{"compound": "cubic Rb₂S", "system": "at 8 gigapascals", "method": "DFT (PBEsol)", "bulk modulus [GPa]": 49}
{"compound": "cubic antiperovskite Sr₃NBi", "method": "DFT (PBEsol)", "bulk modulus [GPa]": 48}
{"compound": "trigonal HfWSi", "space_group": "P3m1, no. 156", "method": "r2SCAN meta-GGA", "bulk modulus [GPa]": 161}
{"compound": "cubic RuPd₃", "space_group": "Pm3̄m, no. 221", "method": "DFT (PBEsol)", "bulk modulus [GPa]": 238}
{"compound": "tetragonal YGaN₂", "space_group": "P4̄m2, no. 115", "method": "PET-MAD-S 1.6 (machine-learned potential)", "bulk modulus [GPa]": 140}
{"compound": "rock-salt LiBr", "space_group": "Fm3̄m, no. 225", "system": "at 15 gigapascals", "method": "DFT (PBE)", "bulk modulus [GPa]": 82, "experimental value": "LiBr (Fm-3m) at ambient pressure: bulk modulus = 24.1 GPa (ultrasonic)"}
{"compound": "trigonal Ag₂H", "space_group": "P3̄m1, no. 164", "method": "DFT (PBEsol)", "bulk modulus [GPa]": 122}
{"compound": "ThCr2Si2-type ScCo₂Si₂", "method": "DFT (PBEsol)", "bulk modulus [GPa]": 171}